Computed values

compound  space group  case  method  remark  result
ZrGe3O8  Immm  Bi substitutional on Ge (Bi_Ge) (site 2 of 2), 1 in 6  PBEsol  doubtful  net μ_spin per cell 0.122 Bohr magnetons; maximum site-projected spin moment 0.028 Bohr magnetons
cadmium mercury zinc telluride CdHgZnTe3  P1  -  PBE+D3  -  m_e* 0.03 m₀
hafnium niobium carbide Hf3Nb2C5  R-3m  Sc substitutional on Hf (Sc_Hf) (site 1 of 2), 16.7% Sc  r2SCAN+D3(BJ)-ATM  -  mean density of states in a window of roughly ±0.4 eV centred on E_F 0.242 states/eV per atom
GaAl2AsSb2  Imm2  -  PBE  -  hole effective mass m_h* harmonically averaged over directions 0.124 m₀
CdHg2Te3  Imm2  -  PET-OMat-S+D3(BJ) (machine-learned potential)  -  cell volume per atom 35 Å3/atom
Ga2AlInAs3Sb  Pmm2  -  PET-OMAD-S (machine-learned potential)  -  Hill shear modulus 28.89 GPa; VRH-averaged elastic modulus E 74.09 GPa; maximum zone-centre vibrational frequency of the computational cell 349.5 cm-1; alloy formation enthalpy from the Pmm2 parent compounds Ga2Al2As3Sb and Ga2In2As3Sb -3.179 meV atom⁻¹; Poisson's ratio from the Hill-averaged bulk and shear moduli 0.282; hardness (Vickers, empirical estimate) 4.363 GPa
Li5NCl2  P2/m  -  MACE-MPA-0 (machine-learned potential)  -  E_f -1.1 eV atom⁻¹
(0001)-oriented C40 chromium disilicide surface  P6222  10.5 Å film  r2SCAN  -  γ_surf 2.0 J/m²
HfZrS4  P21/m  (010) surface, 5.6 Å film  HSE06  -  VBM depth below vacuum 5.5 eV
AuBiAsBr  R3m  freestanding sheet, 1 layer  PBE+D3(BJ)  -  theoretical electronic band gap 0.0 eV
MoSeTe  P-3m1  freestanding sheet, 2 layers  PBE+D3(BJ)  -  VBM depth below vacuum 5.4 eV
TiFe3Co2  Cmmm  (100) surface, 8.0 Å film  AM05  doubtful  total magnetic moment per atom 1.6 Bohr magnetons per atom
Co-Cu compound CoCu3  Pm-3m  (1 1 1) slab, 6.1 Å film  PBE  -  WF 4.8 eV
tantalum chromium silicide Ta2CrSi6  C222  (0 0 1) slab, 19.4 Å film  MACE-MPA-0 (machine-learned potential)  -  γ_surf 1.9 J/m²
indium gallium antimonide InGaSb2  P3m1  (11-20) slab, 4.5 Å film  PBE  -  VBM depth below vacuum 5.0 eV
indium gallium aluminum phosphide InGa2AlP4  Amm2  neutral Al on the In site (Al_In), 32-atom cell  r2SCAN  -  mean outward relaxation of the nearest neighbours around the defect -0.136 Å; maximum host-atom displacement Δr_max 0.141 Å
metallic silver (Ag)  Fm-3m  substitutional Pd atom (Pd_Ag), 1 in 27  PBE  doubtful: the k-mesh, or the interpolation on it, may be too coarse  mean density of states in a window of roughly ±0.4 eV centred on E_F 0.326 states/eV per atom
AlBN2  P3m1  neutral N-site vacancy (V_N) (next to 1 B), 36-atom cell  PBEsol  -  theoretical largest E_g near the Fermi energy 2.649 eV; theoretical energy of the lowest unoccupied state relative to the highest occupied state 0.498 eV
Ga4Al2P3Sb3  Cm  -  PBE  -  average distance from Sb to its 4 nearest neighbors 2.638 Å
(0001)-oriented ilmenite-type magnesium metagermanate surface  R-3  13.8 Å film  PBEsol  -  conduction band minimum below the vacuum level 2.0 eV
InGaAl2N4  Cm  -  r2SCAN+D4  -  theoretical electronic band gap 2.2 eV
titanium tantalum silicide TiTaSi2  Immm  -  WC  doubtful: it includes the strain energy of another functional's geometry  E_f -0.4 eV atom⁻¹
hexagonal Ti3Sn  -  -  SevenNet-l3i5 (machine-learned potential)  -  cell volume per atom 18 Å3/atom
AuCu2AsS4  P-42m  Ge substitutional on As (Ge_As), 1 in 4  PBEsol  -  cell length a 5.398 Å; unit cell dimension c 5.212 Å; average bond length at the dopant site (4 nearest neighbors) 2.279 Å; relative variation of the volume per atom -0.887 %